Calculated properties

crystal	theory	remark	result
AuBr(001) deposited on Si(100)	r2SCAN+rVV10 with HSE06 band edges	-	band offset VBM(AuBr) − VBM(Si) -0.285 eV; band offset CBM(AuBr) − CBM(Si) 1.10 eV
As2Se3(010) deposited on BaHfN2(001)	r2SCAN+rVV10 with HSE06 band edges	-	band offset VBM(As2Se3) − VBM(BaHfN2) -1.05 eV; band offset CBM(As2Se3) − CBM(BaHfN2) -1.23 eV
P212121 Ag2GeO3(001) on Aea2 Si2CN4(100)	r2SCAN+rVV10 with HSE06 band edges	-	band offset VBM(Ag2GeO3) − VBM(Si2CN4) 0.215 eV; band offset CBM(Ag2GeO3) − CBM(Si2CN4) -4.31 eV
P4/nmm SrTiN2(001) on R-3 La4Ti3O12(10-14)	r2SCAN+rVV10 with HSE06 band edges	-	band offset VBM(SrTiN2) − VBM(La4Ti3O12) 1.43 eV; band offset CBM(SrTiN2) − CBM(La4Ti3O12) -1.14 eV
AlInAs2(112) [zincblende (110)] deposited on CdSnP2(110), lattice match 2	r2SCAN+rVV10 with HSE06 band edges	-	band offset VBM(AlInAs2) − VBM(CdSnP2) 0.191 eV; band offset CBM(AlInAs2) − CBM(CdSnP2) 0.390 eV
Sr2ZnN2(110) deposited on KI(110)	r2SCAN+rVV10 with HSE06 band edges	-	band offset VBM(Sr2ZnN2) − VBM(KI) 2.26 eV; band offset CBM(Sr2ZnN2) − CBM(KI) -0.832 eV
Mg3Sb2(0001) deposited on Pd3P2S8(0001)	r2SCAN+rVV10 with HSE06 band edges	-	band offset VBM(Mg3Sb2) − VBM(Pd3P2S8) 2.33 eV; band offset CBM(Mg3Sb2) − CBM(Pd3P2S8) 0.325 eV
AgAlS2(110) deposited on SrS(100)	r2SCAN+rVV10 with HSE06 band edges	-	band offset VBM(AgAlS2) − VBM(SrS) -0.193 eV; band offset CBM(AgAlS2) − CBM(SrS) -0.418 eV
P-4m2 InGaSb2(001) [zincblende (100)] on P-3m1 CaCd2Sb2(10-11)	r2SCAN+rVV10 with HSE06 band edges	-	band offset VBM(InGaSb2) − VBM(CaCd2Sb2) 0.0298 eV; band offset CBM(InGaSb2) − CBM(CaCd2Sb2) -0.437 eV
SnWO4(010) deposited on InF3(01-12)	r2SCAN+rVV10 with HSE06 band edges	-	band offset VBM(SnWO4) − VBM(InF3) 4.44 eV; band offset CBM(SnWO4) − CBM(InF3) -0.217 eV
ZnO(11-20) deposited on LiBr(100)	r2SCAN+rVV10 with HSE06 band edges	-	band offset VBM(ZnO) − VBM(LiBr) 0.0551 eV; band offset CBM(ZnO) − CBM(LiBr) -3.56 eV
P-62m CaAgP(10-10) on P-3m1 MgCl2(0001)	r2SCAN+rVV10 with HSE06 band edges	-	band offset VBM(CaAgP) − VBM(MgCl2) 6.32 eV; band offset CBM(CaAgP) − CBM(MgCl2) -0.541 eV
PtF4(100) deposited on MoSe2(0001), lattice match 2	r2SCAN+rVV10 with HSE06 band edges	-	band offset VBM(PtF4) − VBM(MoSe2) -2.07 eV; band offset CBM(PtF4) − CBM(MoSe2) -0.172 eV
BiO2(111) deposited on TeO2(110)	r2SCAN+rVV10 with HSE06 band edges	-	band offset VBM(BiO2) − VBM(TeO2) -0.877 eV; band offset CBM(BiO2) − CBM(TeO2) -2.69 eV
CaO2(001) deposited on SrS(100)	r2SCAN+rVV10 with HSE06 band edges	-	band offset VBM(CaO2) − VBM(SrS) -1.51 eV
InGaP2(112) [zincblende (110)] deposited on Rb2Se(110)	r2SCAN+rVV10 with HSE06 band edges	-	band offset VBM(InGaP2) − VBM(Rb2Se) 0.892 eV; band offset CBM(InGaP2) − CBM(Rb2Se) 0.0416 eV
P2/c NiWO4(010) on R-3c Al2O3(01-12)	r2SCAN+rVV10 with HSE06 band edges	-	band offset VBM(NiWO4) − VBM(Al2O3) -0.183 eV; band offset CBM(NiWO4) − CBM(Al2O3) -4.49 eV
ZrSiO4(110) deposited on Te2SO7(010)	r2SCAN+rVV10 with HSE06 band edges	-	band offset VBM(ZrSiO4) − VBM(Te2SO7) 0.927 eV; band offset CBM(ZrSiO4) − CBM(Te2SO7) 2.59 eV
cubic C(111) deposited on Sm2O2S(0001)	r2SCAN+rVV10 with HSE06 band edges	4f levels left out	band offset VBM(C) − VBM(Sm2O2S) 2.26 eV; band offset CBM(C) − CBM(Sm2O2S) 3.63 eV
Ca3BiN(110) deposited on GaAs(110)	r2SCAN+rVV10 with HSE06 band edges	-	band offset VBM(Ca3BiN) − VBM(GaAs) 1.40 eV; band offset CBM(Ca3BiN) − CBM(GaAs) 0.806 eV
AlGaN2(100) [wurtzite (11-20)] deposited on Sr3SiO5(110)	r2SCAN+rVV10 with HSE06 band edges	-	band offset VBM(AlGaN2) − VBM(Sr3SiO5) 1.12 eV; band offset CBM(AlGaN2) − CBM(Sr3SiO5) -0.107 eV
P4/nmm ThOSe(001) on P-3m1 SnSe2(0001)	r2SCAN+rVV10 with HSE06 band edges	-	band offset VBM(ThOSe) − VBM(SnSe2) 0.176 eV; band offset CBM(ThOSe) − CBM(SnSe2) 0.218 eV
Y2O3(110) deposited on SrTiO3(110)	r2SCAN+rVV10 with HSE06 band edges	-	band offset VBM(Y2O3) − VBM(SrTiO3) 0.506 eV; band offset CBM(Y2O3) − CBM(SrTiO3) 2.85 eV
hexagonal GaN(0001)A deposited on HfS2(0001)	r2SCAN+rVV10 with HSE06 band edges	-	band offset VBM(GaN) − VBM(HfS2) -1.41 eV; band offset CBM(GaN) − CBM(HfS2) -0.0613 eV
Cmc21 Ca3Ti2O7(100) on Pm-3m SrTiO3(100)	r2SCAN+rVV10 with HSE06 band edges	-	band offset VBM(Ca3Ti2O7) − VBM(SrTiO3) -0.454 eV; band offset CBM(Ca3Ti2O7) − CBM(SrTiO3) 0.243 eV
tetragonal GeO2(100) deposited on Ba3In2O6(001)	r2SCAN+rVV10 with HSE06 band edges	-	band offset VBM(GeO2) − VBM(Ba3In2O6) -3.61 eV; band offset CBM(GeO2) − CBM(Ba3In2O6) -1.97 eV
Ge(100) deposited on K3P(0001)	r2SCAN+rVV10 with HSE06 band edges	-	band offset VBM(Ge) − VBM(K3P) 0.744 eV; band offset CBM(Ge) − CBM(K3P) 0.542 eV
SiS2(010) deposited on BiOCl(001)	r2SCAN+rVV10 with HSE06 band edges	-	band offset VBM(SiS2) − VBM(BiOCl) 1.01 eV; band offset CBM(SiS2) − CBM(BiOCl) 1.52 eV
NaI(100) deposited on Y6WO12(11-20)	r2SCAN+rVV10 with HSE06 band edges	-	band offset VBM(NaI) − VBM(Y6WO12) 0.509 eV; band offset CBM(NaI) − CBM(Y6WO12) 0.560 eV
Ar(111) deposited on Ag3PS4(010)	r2SCAN+rVV10 with HSE06 band edges	-	band offset VBM(Ar) − VBM(Ag3PS4) -4.90 eV; band offset CBM(Ar) − CBM(Ag3PS4) 3.21 eV
Na2PtO2(011) deposited on Ba4Sb2O(001)	r2SCAN+rVV10 with HSE06 band edges	-	band offset VBM(Na2PtO2) − VBM(Ba4Sb2O) -1.78 eV; band offset CBM(Na2PtO2) − CBM(Ba4Sb2O) 0.456 eV
SrMg2Sb2(0001) deposited on InSb(111)A	r2SCAN+rVV10 with HSE06 band edges	-	band offset VBM(SrMg2Sb2) − VBM(InSb) 0.000757 eV; band offset CBM(SrMg2Sb2) − CBM(InSb) 1.21 eV